Computed values

germanium, (Sn_Ge + Li_i) complex, expt. lattice, q = +1, C2v / HSE06 hybrid DFT / mean distance from Li to 4 Ge neighbours (for the defect's Li, 64-site cell, one k-point): 2.546 Å